Calculated properties

rSCAN predicts that In2PbBr6 in R3 has a calculated smallest direct gap of 2.365 eV.
HISS predicts that monoclinic Sr₂Si₂As₃P in #5 has a hole mass (harmonic mean over directions) of 0.330 m_e, a shear modulus (Hill average) of 22.32 GPa, a Young's modulus (Hill average) of 58.97 GPa, a highest zone-centre vibration of the computed cell of 494.2 cm⁻¹, an energy of mixing from SrSiAs2 and SrSiP2 in the I-42d structure of 1.349 meV/atom and a Poisson's ratio (Hill average) of 0.321.
HSE03 gives tetragonal Co₂NiAl in #123 (uniaxial strain ε = -1% along [110]) a calculated band gap of 0.00 eV.
DFT-r2SCAN predicts that tetragonal In₂Ga₂AlAs₅ in #119 has a volume of 24.9 Å³ per atom.